1. orthorhombic Cr<sub>3</sub>CN (Cmcm, No. 63), spin-unpolarized: DFT (r2SCAN) bulk modulus 341 GPa
2. orthorhombic HfTiMo intermetallic (Cmcm, No. 63): DFT (PBE) bulk modulus 146 GPa
3. hexagonal Ti<sub>3</sub>Mn<sub>3</sub>BP<sub>2</sub> (P-62m, No. 189), spin-unpolarized: DFT (r2SCAN) bulk modulus 231 GPa
4. cubic NbNi<sub>2</sub>Zn intermetallic (Fm-3m, No. 225): DFT (r2SCAN) bulk modulus 196 GPa